DFT results

Q: What does r2SCAN give for Re diffusion in bulk hcp Ru (remark: this method missed its lab check)?
A: The migration barrier of the Re_Ru–V_Ru complex is 2.46 eV.